First-principles data

Ca2Ti2SnO8 (space group C2/m) by r2SCAN meta-GGA -> mass-specific isochoric heat capacity at 298 K 0.582 J/(g K)
La2HfSe5 (space group Pnma) by r2SCAN meta-GGA -> mass-specific isochoric heat capacity at 298 K 0.226 J/(g K)
Sr2CuCrO3S (space group P4/nmm) by r2SCAN meta-GGA -> mass-specific isochoric heat capacity at 298 K 0.460 J/(g K)
PdSeO3 (space group Pnma) by r2SCAN meta-GGA -> mass-specific isochoric heat capacity at 298 K 0.407 J/(g K)